DFT results

bare Ru(0001), reaction NMe3 → C3H8N* + H* (by C-H scission; NMe3 = trimethylamine), 1.01 nm² cell
functional: optB88-vdW//r2SCAN+rVV10
remark: not checked against measurements
ΔE, separated reactants → adsorbed products, annealed surface: -1.53 eV